Simulation summary

compound & space group & case & functional & remark & highest zone-center phonon [cm-1] \\
\hline
Sn$_{2}$ZnNi$_{9}$ & P4/mmm & - & DFT (PBEsol) & without LO-TO splitting & 273 \\
InCd$_{2}$Sc$_{3}$ & P4/mmm & - & BEEF-vdW & without LO-TO splitting & 183 \\
C$_{4}$H$_{5}$BrN$_{2}$O & P$\bar{1}$ & under an applied pressure of 3 GPa & PET-OMat-S+D3(BJ) (machine-learned potential) & without LO-TO splitting & 3538 \\
PbFeBa$_{2}$O$_{6}$ & Fm$\bar{3}$m & - & CHGNet 0.3.0 (machine-learned potential) & not the ground state; without LO-TO splitting & 634 \\
Fe$_{6}$O & P$\bar{3}$1m & - & PET-OMat-S (machine-learned potential) & without LO-TO splitting & 336 \\
C$_{6}$Br$_{3}$I$_{3}$ & C2/c & - & SevenNet-l3i5+D3(BJ) (machine-learned potential) & without LO-TO splitting & 1433 \\
Ag$_{3}$BrI$_{2}$ & Imm2 & - & DFT-LDA & without LO-TO splitting & 156 \\
LaSb & P4/mmm & - & PET-OMat-S (machine-learned potential) & without LO-TO splitting & 93 \\
Ru2FeAl & Fm-3m & - & r2SCAN meta-GGA & not the ground state; without LO-TO splitting & 342 \\
Hf3Zr2In3 & Immm & - & MACE-MPA-0 (machine-learned potential) & without LO-TO splitting & 157 \\
Au$_{6}$Ta$_{7}$ & R$\bar{3}$m & - & EAM (force field) & without LO-TO splitting & 202 \\
BiCu$_{2}$AgSe$_{4}$ & I$\bar{4}$2m & - & SevenNet-l3i5 (machine-learned potential) & without LO-TO splitting & 182 \\
Ba3As2Bi & P-62m & - & PET-OMat-S+D3(BJ) (machine-learned potential) & without LO-TO splitting & 180 \\
AlRhSr$_{2}$ & R3m & - & PET-OMat-S (machine-learned potential) & without LO-TO splitting & 309 \\
CrW$_{3}$O$_{12}$ & Cm & - & PET-OMAD-S (machine-learned potential) & without LO-TO splitting & 1023 \\
Co$_{3}$WSi$_{4}$ & R3 & - & GFN1-xTB (tight binding) & without LO-TO splitting & 425 \\
Hf$_{2}$ScLiO$_{6}$ & R3 & - & SevenNet-0+D3(BJ) (machine-learned potential) & without LO-TO splitting & 735 \\
Mg$_{5}$PbS$_{4}$Se$_{2}$ & P3m1 & - & PET-OMat-S (machine-learned potential) & without LO-TO splitting & 362 \\
In$_{4}$Cu$_{5}$ & I4/mmm & - & PET-MAD-S 1.6 (machine-learned potential) & without LO-TO splitting & 198 \\
ReSrF$_{6}$ & R$\bar{3}$m & - & SevenNet-0 (machine-learned potential) & without LO-TO splitting & 614 \\
CoPd$_{2}$Ni & I4/mmm & - & r2SCAN meta-GGA & doubtful: it relaxed to a cell whose proportions differ from the given one's by over 8%; without LO-TO splitting & 252 \\
MgPb$_{2}$S$_{3}$ & I4/mmm & - & MACE-MPA-0 (machine-learned potential) & without LO-TO splitting & 304 \\
Sn$_{6}$PdCu & R$\bar{3}$ & - & r2SCAN meta-GGA & without LO-TO splitting & 194 \\
Nb2TaC2 & C2/c & - & HSE06 hybrid DFT & without LO-TO splitting & 710 \\